First-principles data

Q: What does transition-state theory on ωB97M-V//r2SCAN+rVV10 give for the reaction O-H* + Mo(cht)(CO)3 → O-Mo(CO)3(cht·H)* (Mo(cht)(CO)3 = tricarbonyl(cycloheptatriene)molybdenum) at a full inhibitor layer of bis(dimethylamino)dimethylsilane (bound by SiMe2(NMe2)2 + H* → SiC4H12N* + C2H7N; 2.1 per nm²) on a-SiO₂ with an OH site density of 4.1 sites/nm² (1.45 nm² cell, gas at 10 Pa) (remark: not checked against measurements; one patch of a glass that a learned potential made; the product can fall back, so it assumes a further step that takes 1 s; the slab has a lower form; with estimated vibrations)?
A: The log10 of the net rate per site in s⁻¹ at 150 °C, ignoring competing reactions is -15.5, the log10 of the net rate per site in s⁻¹ at 250 °C, ignoring competing reactions is -15.2 and the log10 of the net rate per site in s⁻¹ at 350 °C, ignoring competing reactions is -15.0.

Task: estimate the transition-state theory on HSE06-D3(BJ)//r2SCAN+rVV10 result for the reaction Mo(MeCp)(CO)2(NO) → Mo(MeCp)(CO)(NO)* + CO (Mo(MeCp)(CO)2(NO) = dicarbonyl(methylcyclopentadienyl)(nitrosyl)molybdenum) on β-Si3N4(0001) with 6.0 OH and 6.0 NH per nm² (1.50 nm² cell, gas at 10 Pa) (remark: r2SCAN+rVV10 missed its lab check on sticking probabilities; a lower path may exist; the slab has a lower form; with estimated vibrations).
Answer: log10 of the net rate per site in s⁻¹ at 150 °C, ignoring competing reactions -10.6, log10 of the net rate per site in s⁻¹ at 250 °C, ignoring competing reactions -8.8, log10 of the net rate per site in s⁻¹ at 350 °C, ignoring competing reactions -7.6 and log10 of the net rate per site in s⁻¹ at 450 °C, ignoring competing reactions -6.7